Simulation summary

With r²SCAN+rVV10, we obtain for the etch step (*O)Si(OH)3 + H2O(g) → *OH + Si(OH)4(g) (H2O breaking the last Si-O back bond; once the site has reacted with 2 H2O) on amorphous SiO2 with 4.1 OH per nm² (at the Si that starts bonded to O at 1.61, O at 1.61, O at 1.63 and O at 1.65 Å, whose 1.63 Å bond breaks, 1.45 nm² cell) (remark: this method missed its lab check on barriers; one patch of a glass that a learned potential made; one site of one small amorphous model; the surface is metastable, as it has a lower form) an activation barrier relative to the adsorbed reactants of 1.53 eV, a transition-state energy relative to the separated reactants of 0.82 eV and a backward activation energy E$_{a}$,b (adsorbed products as reference) of 1.34 eV.
With rev-vdW-DF2//r²SCAN+rVV10, we obtain for the reaction GeH3* → GeH* + H2(g) (elimination from an adsorbed fragment; the group's H leaves with one of its own H atoms) at the two atoms of one dimer (Si-GeH3 and Si-H) on otherwise H-saturated Si(001)(2×1) (surface cell area 2.36 nm²) (remark: not checked against measurements; a higher saddle may lie on the way; the surface rearranged as it relaxed) a reaction barrier of 1.54 eV and an energy barrier of the reverse surface reaction, from adsorbed products of 0.37 eV.
Calculations on the reaction H* + H* → H2(g) (recombinative desorption) at neighbouring atoms of two dimers in one row (Ge-H and Ge-H) on otherwise bare Si(001)-2×1 with a single-atomic-layer Ge termination (surface cell area 2.36 nm²) with RPBE//r²SCAN+rVV10 (remark: r2SCAN+rVV10 missed its lab check on barriers; a state with two lone dangling bonds may have a lower, spin-polarized form) yield an activation energy from the start of the reaction path of 1.32 eV and an energy barrier of the reverse surface reaction, from adsorbed products of 0.77 eV.